First-principles data

| crystal | system | method | remark | result |
|---|---|---|---|---|
| Ne + Cs system (two neutral atoms in free space) | lowest state identified, spin-unrestricted SCF | scalar-relativistic r2SCAN | - | net number of unpaired spins (2.2 Å apart) 1; net number of unpaired spins (2.4 Å apart) 1; net number of unpaired spins (2.6 Å apart) 1; net number of unpaired spins (2.8 Å apart) 1; net number of unpaired spins (3 Å apart) 1; net number of unpaired spins (3.25 Å apart) 1 |
| BCl3 adsorbed on amorphous HfO2 with 6.7 OH per nm² | coverage 0.84 per nm², intact | r2SCAN+rVV10 | not checked against measurements; one small patch, and a learned potential made the glass; a bond of the surface opens | adsorption energy (negative if bound) -2.25 eV |
| gaseous WO2Cl⁻ | singlet, anion of: chlorodioxotungsten | ωB97M-V//ωB97X-D3(BJ) | - | electronic energy of the triplet relative to the singlet 0.47 eV |
| gas-phase dissociative electron attachment e⁻ + SnF4(SMe2) → SnF3(SMe2) + F⁻ | - | ωB97M-V//ωB97X-D3(BJ) | not checked against measurements | thermochemical threshold energy at 0 K 1.34 eV |
| adsorbate-free Cu (111) facet | Si atom (bonded to 3 H and C, and to 2 Cu of the surface) of intact adsorbed SiH3Me, adsorbed at an areal density of 1.14/nm² | PBEsol ΔSCF on r2SCAN+rVV10 geometries | its lab check passed, but had no case like this | core-level Si 2p3/2 binding energy (from the Fermi level, calibrated to one measured line) 100.19 eV |
| bare Mo(110) | MoO2Cl2 adsorbed on a full inhibitor layer of HCOOH (bound by HCOOH → CHO2* + ½ H2; 7.2 per nm²), less one molecule per cell,, 1.54 nm² cell | rev-vdW-DF2//r2SCAN+rVV10 | not checked against measurements | molecular adsorption energy (negative if bound) -1.71 eV |
| ZnEt2 adsorbed on β-Si3N4(0001) with 6.0 OH and 6.0 NH per nm² | coverage 0.67 × 10¹⁴ cm⁻², molecular state | ωB97M-V//r2SCAN+rVV10 | not checked against measurements; the surface is metastable, as it has a lower form | adsorption energy (negative if bound) -0.68 eV |
| a-In–Ga–Zn–O with cation ratio In:Ga:Zn = 5:1:6 | O atom (bonded to 1 In, 1 Ga and 2 Zn; 3.45 Å from the defect) at interstitial H (charge +1; as a hydroxyl; nearest metals Zn at 2.6 Å, Ga at 2.7 Å, Zn at 2.8 Å, Zn at 2.8 Å and In at 2.9 Å) | DFT-r2SCAN | not checked against measurements; a learned potential made the glass; without the cell's charged background, about 0.2 eV higher per unit of positive charge; with the core hole its sign may differ | initial-state O 1s binding-energy shift (relative to its element's mean in the defect-free film) 0.47 eV; initial-state O 1s binding-energy shift (relative to the same atom without the defect) 0.33 eV |